compound	space group	theory	remark	magnetic moment per atom [μB per atom]
Rb2CrF6	Fm-3m	r²SCAN+U	the magnetic order is undecided	0.22
Rb4N5(N3)I2	Pmm2	r²SCAN+rVV10	-	0.00
niobium oxide dichloride	C2	DFT (PBE)	-	0.00
LaPt2CuGe	P4/nmm	DFT (PBE)	-	0.00
GdZnI5	Cc	r²SCAN+rVV10	the magnetic order is undecided	1.00
beryllium arsenide	I-42d	r²SCAN+rVV10	-	0.00
Sr2MnGaO5	Cmc21	DFT (r2SCAN)	-	0.00
Li2CoMnO4	P2/m	r²SCAN+U	-	0.00
Cs4FeS2I2	C2/m	r²SCAN+rVV10	-	0.00
LaThPSe3	P21/m	r²SCAN+rVV10	-	0.00
Ca2NF	I41/amd	DFT (r2SCAN)	-	0.00
Ti4H5	R-3m	DFT (r2SCAN)	-	0.00
LiCaAgC4	C2	DFT (r2SCAN)	-	0.00
La2NiCoO6	P21/c	DFT (r2SCAN)	-	0.10
olivine-type LiHoSiO4	-	r²SCAN+rVV10	4f moments left out	0.00
Ta4GeAs3	Pmm2	DFT (r2SCAN)	-	0.00